Calculated properties

ωB97X-D3(BJ) run on gaseous TeMe(NEt2)⁻, doublet, in loosely held pieces, anion of: (diethylamido)(methyl)tellurium finished: shortest Te–C interatomic distance = 2.164 Å, internuclear separation R(Te–N) = 4.478 Å